Q: What does rev-vdW-DF2 give for TaH adsorbed on the N-terminated (101̄1) surface of ε-TaN?
A: The d(Ta_ads–N_surf), shortest is 1.97 Å, the shortest tantalum-tantalum bond from adsorbate to surface is 2.77 Å, the d(H_ads–Ta_surf), shortest is 1.93 Å and the intra-adsorbate Ta–H bond length is 1.91 Å.